First-principles data

rhombohedral HfSeS (R3m) by a calculation of effective masses (r²SCAN on HSE06+D3's structure, without spin-orbit coupling) -> avg. mh* 0.44 mₑ, DOS effective mass of electrons mde 1.27 mₑ, minimum directional electron effective mass 0.35 mₑ, electron effective mass in the heaviest direction 0.63 mₑ, CB to CB+1 separation ΔE at the CBM k-point 3.22 eV, density of states effective mass of holes mdh 1.00 mₑ
cubic Zn3Ni (Fm-3m) by r²SCAN, for the best-conducting or the mean polarisation -> lowest plasmon energy for the most conductive or the average polarisation 13.01 eV